Formula, Symmetry, System, Theory, Remark, top zone-centre optical mode [cm-1]
BiLiCs2Cl6, #225, -, PBEsol, without LO-TO splitting, 273
BeSO4 (beryllium sulfate), #82, -, PET-OMAD-S (machine-learned potential), without LO-TO splitting, 1109
LaYO3 (lanthanum yttrium oxide), #156, under 3 GPa, PBEsol, without LO-TO splitting, 502
NbTaHfC3, #107, -, PET-OMAD-S (machine-learned potential), without LO-TO splitting, 649
CoAl (cobalt aluminide), #221, keeping the IrAl lattice, r2SCAN, without LO-TO splitting, 249
BeH2 (beryllium hydride), #136, -, LDA, without LO-TO splitting, 1771
AlB2-type niobium diboride, #191, -, PBEsol, without LO-TO splitting, 810
β-nickel monoaluminide, -, -, PBEsol, without LO-TO splitting, 304
Al2AgTi, #187, -, r2SCAN, without LO-TO splitting, 334
2H-copper scandium oxide, #194, -, PET-OMAD-S (machine-learned potential), without LO-TO splitting, 739
matlockite-type BaFI, -, -, PBEsol, without LO-TO splitting, 245
CdCl2 (cadmium chloride), #166, -, PBE+D3(BJ), without LO-TO splitting, 222